Simulation summary

RPBE//r2SCAN+rVV10 gives a neutral S atom on Ge's site in Ge(111) surface covered with adsorbed hydrogen (1.25 nm² supercell) (remark: r2SCAN+rVV10 missed its lab check) a segregation energy from the eighth atomic layer to the top atomic layer, with that site's H gone to the gas as ½ H2 (negative if favourable) of -1.38 eV.